Simulation summary

1. C14H15Cl2HgN3 (P-1, No. 2): r2SCAN+rVV10 principal EFG component V_zz at the Hg site -44.2 ×10²¹ V/m², (V_xx − V_yy)/V_zz at the Hg site 0.23, Hg quadrupolar coupling constant C_Q (absolute value) 413 MHz, highest zero-field quadrupole resonance frequency of the Hg nuclei 209 MHz
2. PdIrZr2 (P2_1/m, No. 11): DFT-r2SCAN principal EFG component V_zz at the Ir site 23.7 ×10²¹ V/m², (V_xx − V_yy)/V_zz at the Ir site 0.28, Ir quadrupolar coupling constant C_Q (absolute value) 467 MHz, highest zero-field quadrupole resonance frequency of the Ir nuclei 236 MHz
3. ZnIrW (P4/nmm, No. 129): DFT-r2SCAN principal EFG component V_zz at the Ir site 7.50 ×10²¹ V/m², (V_xx − V_yy)/V_zz at the Ir site 0.00, Ir quadrupolar coupling constant C_Q (absolute value) 148 MHz, highest zero-field quadrupole resonance frequency of the Ir nuclei 74.0 MHz
4. Li3AuS2 (Ibam): DFT-r2SCAN principal EFG component V_zz at the Au site -50.1 ×10²¹ V/m², (V_xx − V_yy)/V_zz at the Au site 0.38, Au quadrupolar coupling constant C_Q (absolute value) 662 MHz, highest zero-field quadrupole resonance frequency of the Au nuclei 339 MHz